First-principles data

GGA-PBEsol run on NiCo₂SiGe in P6̄m2 finished: electronic density of states near the Fermi level (within about 0.2 eV) = 0.898 states/eV per atom, Voigt–Reuss–Hill shear modulus = 81.25 GPa, Young's modulus (Voigt–Reuss–Hill average) = 215.3 GPa, c11 = 315.5 GPa, c12 = 202.2 GPa, c13 = 112.6 GPa
HSE run on BaAuSi in P6̄m2 finished: electronic density of states near the Fermi level (within about 0.2 eV) = 0.576 states/eV per atom, mean carrier speed at the Fermi energy = 5.170 10⁵ m/s